r2SCAN ΔSCF on r2SCAN+rVV10 geometries run on bare (1̄11) surface of monoclinic ZrO₂, I atom (bonded to 2 Zr of the surface) of reacted SiH2I2 (split into H2ISi (on O and Zr) and I (on Zr)), coverage 0.75 × 10¹⁴ cm⁻² (remark: its lab check passed, but had no case like this; other products may be lower) finished: binding energy Eb of the iodine 3d5/2 level with respect to the vacuum level of the surface without adsorbates (calibrated to one measured line) = 623.97 eV
r2SCAN ΔSCF on r2SCAN+rVV10 geometries run on a-InGaZnO₄ (6.9 OH/nm²), I atom (bonded to In of the surface; accepting 2 H bonds from O) of reacted SiH2I2 (split into SiH2 (on O), I (on Zn) and I (on In)), coverage 0.86 × 10¹⁴ cm⁻² (remark: its lab check passed, but had no case like this; one small patch, and a learned potential made the glass; the surface is metastable, as it has a lower form; other products may be lower) finished: binding energy Eb of the iodine 3d5/2 level with respect to the vacuum level of the surface without adsorbates (calibrated to one measured line) = 624.48 eV